| formula | symmetry | system | theory | result | measured |
|---|---|---|---|---|---|
| ZnUZr22O24N16 | Pm | - | r2SCANh | theoretical VBM–CBM gap 2.7 eV | - |
| orthorhombic TiTa₆CrP₈ | Cmm2, No. 35 | - | PBEsol | B0 207 GPa | - |
| cubic In₃(PO₄)₂ | I4̄3d, No. 220 | - | r2SCAN | D_calc 5.10 g/cm³; energy relative to competing phases -6 meV/atom; cohesive energy (E_coh) 4.91 eV per atom | In3(PO4)2 (cubic): density = 5.12 g/cm³ (calculated from X-ray cell) |
| Cu3Be2B3Te8 | P-4 | - | r2SCAN+rVV10 | D_calc 6.04 g/cm³; energy relative to competing phases 121 meV/atom; cohesive energy (E_coh) 3.69 eV per atom | - |
| orthorhombic tungsten(VI) fluoride | - | - | DD-RSH-CAM with spin-orbit coupling | offset of the lowest direct gap above the band gap calculated with DD-RSH-CAM 0.00 eV | - |
| monoclinic Pd₂Ag₅Au₅ | C2/m, No. 12 | - | r2SCAN | shear modulus 34 GPa; Young's modulus (Y) 94 GPa | - |
| Ba12Zn11Zr2SnS28 | Fmm2 | - | HSEsol | theoretical lowest direct bandgap 1.88 eV; D_calc 4.55 g/cm³ | - |
| ScRhZrRuTe2 | R3m | - | PBEsol | shear modulus 59 GPa; Young's modulus (Y) 156 GPa | - |
| cubic K₅Na₂₄ | I4̄3m, No. 217 | single copper impurity atom | r2SCAN | solution energy of Cu 1.26 eV; Cu dissolution enthalpy under solute-saturated conditions 1.26 eV; volume change per Cu solute atom -52.1 Å3; solution enthalpy difference (at saturation minus from the element) 0.00 eV | - |
| trigonal Cd₃Te₂S | P3m1, No. 156 | - | r2SCAN+rVV10 | net spin moment 0.0 μB/atom | - |
| cubic YBiS₃ | P2₁3, No. 198 | - | r2SCAN+rVV10 | D_calc 4.96 g/cm³; energy relative to competing phases 72 meV/atom; cohesive energy (E_coh) 4.58 eV per atom | - |
| KW7Si6N18 | C2/m | - | r2SCAN | average surface energy γ_avg of the Wulff particle 0.39 J/m2; percentage of total facet area from the dominant form in the equilibrium morphology 88 %; ECS flatness 13.69; degree of elongation of the equilibrium particle shape 1.05; Wulff crystal sphericity 0.36 | - |